First-principles data

Formula  Space group  Theory  V–neighbour distance averaged over the 8 closest atoms [angstrom]
ordered Fe₃Ga₁.₅Al₀.₅V  Immm, no. 71  DFT-PBEsol  2.444